{"compound": "m-hafnium dioxide", "system": "niobium at the hafnium position complexed with magnesium at the hafnium position (Nb_Hf–Mg_Hf), charge -2, spin 1/2, about C1 symmetry, nucleus: Nb with 7 O at 1.92 to 2.31 Å, part of the defect and with the most spin", "method": "PBEsol on HSE06 geometries", "net spin on the atom (in its Voronoi cell) [electrons]": 0.684}